ordered SnS1.5Te0.5 (110) [Imm2, no. 44], 16.3 Å film | DFT (PBEsol) (remark: doubtful) | E_vac − E_F: 5.3 eV
Ac, (110)-oriented slab, about 10 Å thick, with Y for the outermost Ac | r2SCAN meta-GGA | E_vac − E_F: 3.1 eV
Ni, (0001)-oriented slab, about 10 Å thick | DFT (PBEsol) | E_vac − E_F: 5.2 eV
rock salt GaN (001), 10.6 Å film | DFT (PBEsol) | E_vac − E_F: 4.7 eV; vs experiment: GaN (P63mc): work function 4.1 eV
Ge2SiC [P3m1], (11-20) surface, 5.3 Å film | DFT (PBEsol) | E_vac − E_F: 4.8 eV
ZrTe2 [P-3m1, no. 164], 2D sheet, 3 layers | LDA+SOC | E_vac − E_F: 5.1 eV
CoNi3Si2 (010) [P21/m, no. 11], 5.5 Å film | DFT (PBEsol) | E_vac − E_F: 5.0 eV
PtAl4 (110) [I4/m, no. 87], 4.4 Å film | DFT (PBE) | E_vac − E_F: 4.5 eV
Cu4SO3, sheet | DFT (PBEsol) | E_vac − E_F: 5.1 eV
MnSb, (10-10)-oriented slab, about 10 Å thick | WC | E_vac − E_F: 4.6 eV
SrPd2As2 [P4/nmm], (100) surface, 6.7 Å film | DFT (PBE) | E_vac − E_F: 4.0 eV
Ti3MoSi2C6 (100) [C2, no. 5], 4.8 Å film | r2SCAN+D3(BJ)-ATM | E_vac − E_F: 4.2 eV